Calculated properties

[r2SCAN molecular dynamics] 1L MoS₂ + 2.9 F nm⁻², recoil ejection of F from the surface, kick along the outward normal to the F atom, which has 1 F-Mo bond to the surface and is outermost, 1.40 nm² cell at 0 K, one trajectory after a recoil of 5.591 eV: restoring force on F at 7.44 fs = 3.35 eV/Å, restoring force on F at 16.35 fs = 2.66 eV/Å, restoring force on F at 27.52 fs = 1.46 eV/Å, restoring force on F at 41.04 fs = 0.59 eV/Å, restoring force on F at 56.3 fs = 0.29 eV/Å
[r2SCAN molecular dynamics] fluorinated α-Al₂O₃(0001) with 5.1 terminal F and 5.1 bridging F per nm², recoil ejection of F from the surface, kick along the outward normal to the F atom, which has 3 F-Al bonds to the surface and lies 2.33 Å below the highest atom, 1.37 nm² cell at 0 K, one trajectory after a recoil of 14.99 eV: restoring force on F at 45.65 fs = 1.13 eV/Å, restoring force on F at 58.72 fs = 0.52 eV/Å, restoring force on F at 71.16 fs = 0.27 eV/Å
[r2SCAN molecular dynamics] F/W(110) at a coverage of 4.7 atoms/nm², recoil ejection of F from the surface, kick along the outward normal to the F atom, which has 3 F-W bonds to the surface and lies 0.12 Å below the highest atom, 0.85 nm² cell at 0 K, one trajectory after a recoil of 5.452 eV: restoring force on F at 7.45 fs = 2.60 eV/Å, restoring force on F at 16 fs = 2.40 eV/Å, restoring force on F at 24.5 fs = 1.83 eV/Å, restoring force on F at 36.88 fs = 0.93 eV/Å, restoring force on F at 51.63 fs = 0.38 eV/Å, restoring force on F at 64.92 fs = 0.35 eV/Å
[r2SCAN molecular dynamics] F-modified TiN(100) (N → 3 F, 1.4 per nm²), initially bare, recoil ejection of F from the surface, kick along the outward normal to the F atom, which has 5 F-Ti bonds to the surface and lies 2.01 Å below the highest atom, 0.71 nm² cell at 0 K, one trajectory after a recoil of 9.946 eV: restoring force on F at 5.41 fs = 1.73 eV/Å, restoring force on F at 11.08 fs = 3.77 eV/Å, restoring force on F at 16.33 fs = 4.17 eV/Å, restoring force on F at 23.67 fs = 2.13 eV/Å, restoring force on F at 32.08 fs = 1.57 eV/Å, restoring force on F at 39.88 fs = 1.38 eV/Å
[r2SCAN molecular dynamics] HfO₂(-111) (monoclinic, fluorinated, 18.3 F/nm²), recoil ejection of F from the surface, kick along the outward normal to the F atom, which has 1 F-Hf bond to the surface and is outermost, 1.31 nm² cell at 0 K, one trajectory after a recoil of 7.656 eV: restoring force on F at 6.35 fs = 4.03 eV/Å, restoring force on F at 13.81 fs = 3.10 eV/Å, restoring force on F at 21.24 fs = 2.25 eV/Å, restoring force on F at 31.92 fs = 1.32 eV/Å, restoring force on F at 44.6 fs = 0.75 eV/Å, restoring force on F at 58.98 fs = 0.40 eV/Å